Calculated properties

attack of water on silicon (modeled by the Si(SiH3)2(OH)-H cluster), aided by H3PO4(aq), with rupture of the Si–H bond, 3 further explicit waters, etchant at 1 mol/L, associative path / r²SCAN-D4/SMD//B3LYP-D4 (remark: this method missed its lab check) / Gibbs energy of the reactant complex relative to the separated reactants (25 °C): 12.2 kJ/mol / Gibbs energy of the first transition state relative to the separated reactants (Si-O forms and 2 H transfers, 25 °C): 88.0 kJ/mol / Gibbs energy of the first intermediate relative to the separated reactants (adduct, 25 °C): 80.8 kJ/mol / Gibbs energy of the second intermediate relative to the separated reactants (adduct, 25 °C): 92.5 kJ/mol / Gibbs energy of the third transition state relative to the separated reactants (Si-H breaks and H transfer, 25 °C): 85.8 kJ/mol / Gibbs energy of the product complex relative to the separated reactants (25 °C): -58.5 kJ/mol
bare monoclinic ZrO2(001), etch step *Zr + *OH + HCl(g) → *Zr-Cl + H2O(g) (HCl turning OH into H2O; once the site has reacted with 1 HCl), 1.07 nm² cell / transition-state theory on r²SCAN+rVV10 (remark: not checked against measurements; a lower path may exist; the reference surface relaxed to a lower form; the surface is metastable, as it has a lower form) / log10 of the rate of crossing the barrier in s⁻¹ (from the gas at 1 Torr, per free site, 250 °C): 4.7 / log10 of the rate of crossing the barrier in s⁻¹ (from the gas at 1 Torr, per free site, 600 °C): 3.9 / log10 of the rate constant of crossing the barrier in s⁻¹ (from the adsorbed state, 25 °C): 6.0 / log10 of the rate constant of crossing the barrier in s⁻¹ (from the adsorbed state, 250 °C): 8.5 / log10 of the rate constant of crossing the barrier in s⁻¹ (from the adsorbed state, 600 °C): 9.8
SiO2/4H-SiC stack with (0001) and (000-1) interfaces (model 4), C atom (bonded to 1 C at 1.52 Å and 3 Si at 1.95 Å; 1.5 Å from the defect's centre; 1.3 Å into the 4H-SiC from the interface at the Si face (0001) of 4H-SiC) at a regular C-C bond with added NH (charge +1; spin moment 1 μB; 0.1 Å into the 4H-SiC from the interface at the Si face (0001) of 4H-SiC) in a stack / HSE (remark: one small model of the interface; a bond of the stack has broken; the named bond stays whole, and another breaks) / intrinsic-atomic-orbital (IAO) charge of C (ground state): -0.79 e
bare Al(111), surface Al atom (bonded to 6 Al, and to Cl of the adsorbate; 0.4 Å above the adsorbate-free surface's top heavy atom) beside reacted SiHCl3 (split into Cl2HSi (on Al) and Cl (on Al)), coverage 0.91 per nm² / PBEsol ΔSCF on r²SCAN+rVV10 geometries (remark: its lab check passed, but had no case like this; other products may be lower) / core-level Al 2p3/2 binding energy (from the Fermi level, calibrated to one measured line): 73.04 eV / core-level Al 2p3/2 binding-energy shift (relative to the substrate's own line): 0.39 eV
cubic yttrium(III) oxide (space group Ia-3), interstitial silver diffusion, path: the lowest for long-range travel, charge +1 / GGA-PBEsol (remark: not checked against measurements) / migration barrier: 0.50 eV
amorphous mixed oxide of indium, gallium and zinc in the atomic proportions 2:1:2, Zn atom (neighbours O at 1.92, 1.97 and 2.14 Å; H at 1.61 Å; nearest metal Ga at 2.97 Å; 1.61 Å from the defect) at an O vacancy holding one H (charge -1; as H on metal; the missing O was bonded to 1 In, 1 Ga and 1 Zn; nearest metals Ga at 1.5 Å, Zn at 1.9 Å, In at 2.0 Å, Zn at 3.4 Å and Zn at 3.7 Å) / LAK on r²SCAN geometries (remark: such values missed their lab check; a learned potential made the glass; it may ionize in a larger cell; metals trap two of the electrons, and in HSE06 such forms are almost never as stable as charge +1) / quadrupole coupling C_Q of ⁶⁷Zn: 28.8 MHz / field-gradient asymmetry η: 0.37
Si in place of Ir at the IrAl(110) / TaN(0001) (WC-type, Ta-terminated) coincidence interface, substituting for Ir 0.8 Å from the interface plane, one solute atom per 1.14 nm², matched at 9:16 surface cells, rotated by 5.9°, TaN strained by -0.4% and -4.2% / r²SCAN (remark: not checked against measurements; an idealized interface, with no sites tried inside the TaN) / segregation energy from a substitutional site in bulk IrAl (negative if bound): -1.51 eV
reaction Rh(cod)(Cp)* → Rh(Cp)* + cod* on Rh(211), cod: 1,5-cyclooctadiene / r²SCAN+rVV10//rev-vdW-DF2 (remark: the same calculation in rev-vdW-DF2 missed its lab check; an adsorbate's ring lies on the surface, and has nearly left its metal; DFT didn't follow the whole path; the slab's lower magnetic state isn't used) / activation barrier from the adsorbed reactant: 0.47 eV